Calculated properties

When a B antisite on the N site (B_N) in h-BN (at the measured lattice, charge +1, spin 1/2, about C1 symmetry, nucleus: B with 2 N at 1.44 to 1.45 Å and 1 B at 1.69 Å, 1.69 Å from the atom with the most spin) is calculated with DD-PBE0 on HSE06 geometries (remark: the state is in doubt), the isotropic ¹¹B hyperfine coupling a is -7.40 MHz, the axial ¹¹B hyperfine coupling b (A∥ = a + 2b) is 2.56 MHz, the quadrupole coupling eQVzz/h of ¹¹B is 4.45 MHz and the net spin on the atom (in its Voronoi cell) is 0.011 electrons.